Computed values

We ran r2SCAN on AlTa3O6 (P6322) and found that its magnetization M is 0.00 μB per atom.

We ran r2SCAN on semi-Heusler MnCuSb and found that its magnetization M is 0.00 μB per atom.

We ran HSE06 on Ga(SeO4)F (Pnma) and found that its magnetization M is 0.00 μB per atom.

When TlFeS2 (C2/m) is calculated with r2SCAN, the magnetization M is 0.00 μB per atom.

We ran r2SCAN on Sc20Zr7N26 (R3m) and found that its magnetization M is 0.00 μB per atom.

When Zn2GeO4 (P4122) is calculated with HSE06, the magnetization M is 0.00 μB per atom.

We ran HSE06 on MgSnN2 (Cmmm) and found that its magnetization M is 0.00 μB per atom.

When Os2O3Br4 (Pmmm) is calculated with r2SCAN+rVV10, the magnetization M is 0.00 μB per atom.

When BaCaMg4Bi4 (P-3m1) is calculated with r2SCAN, the magnetization M is 0.00 μB per atom.

When HXeF (R3m) is calculated with r2SCAN+rVV10, the magnetization M is 0.00 μB per atom.

We ran r2SCAN on CaTiO3 (Pbcm) and found that its magnetization M is 0.00 μB per atom.

We ran r2SCAN on Ti2Ta2O9 (I41/amd) and found that its magnetization M is 0.00 μB per atom.